Computed values

We ran AMSET without the carriers' screening of phonons (r²SCAN's bands fitted to HSE06's, with spin-orbit coupling) on ZnCdAs4 in F222 (temperature: 600, bands: hse06, carriers: electrons, doping: 19) and found that its electron POP scattering rate at 600 K (undoped crystal) is 47.9 per ps and its Seebeck coefficient calculated with AMSET at 600 K and an electron concentration of 10¹⁹ cm⁻³ is -271 uV/K. When CsOF8P in P2_1/m is calculated with r²SCAN+rVV10, the total magnetic moment per atom is 0.00 Bohr magnetons per atom.